With HISS, we obtain for the (11-20) face of HgZnSeTe [P3m1] (thickness t = 8.6 Å) a calculated band gap of 2.06 eV.
Calculations on In2Sb4S8ClF [Cm] with rev-vdW-DF2 yield a formation energy of -0.69 eV per atom.
With DFT-LDA, we obtain for Zn2In3 [P4/mbm] a formation energy of 0.12 eV per atom.
Calculations on the point defect Si_As in In2AlN2As [P3m1] (on 1 of 4 sublattice sites) with MGGAC yield a density of states within about 0.4 eV of the Fermi level of 0.109 states/eV per atom.
With r²SCAN, we obtain for the (110) face of CsCl-type ThSe (thickness t = 15.3 Å) a density of states within about 0.2 eV of the Fermi level of 0.931 states/eV per atom.
Calculations on WMo4Ni [P-1] with TM yield a density of states within about 0.4 eV of the Fermi level of 1.039 states/eV per atom.
With BLYP, we obtain for the point defect Al_Zn in Sr2ZnNSb [P21/m] (on 1 of 8 sublattice sites) (remark: doubtful: it includes the strain energy of another functional's geometry) a substitution energy of -0.01 eV.
Calculations on Y8Si3Ge5O28 [P1] with HSE yield a density of 4.766 g/cm³, a mean distance to the nearest neighbour of 1.792 Å, a lattice constant a of 6.732 Å, a lattice constant b of 6.762 Å, a lattice constant c of 12.30 Å and a mean distance from Ge to its 4 nearest neighbours of 1.752 Å.
With r²SCAN, we obtain for a neutral H vacancy in CsAlH2 [Cmcm] (64-atom cell) a mean outward shift of the defect site's first shell of neighbours of 0.080 Å and a largest shift of a host atom of 0.223 Å.
Calculations on the (100) face of Ti4Co [I4/m] (thickness t = 10.5 Å) with HISS yield a calculated band gap of 0.00 eV.
With GLLB-SC, we obtain for cubic ScF3 (remark: doubtful) a mean electron effective mass of 2.11 electron masses.
Calculations on the neutral point defect Ga_i in In2GaN3 [C2221] (24-site supercell, all Δμ = 0 relative to the elemental phases) with BLYP (remark: doubtful: it includes the strain energy of another functional's geometry) yield a formation energy of 7.06 eV.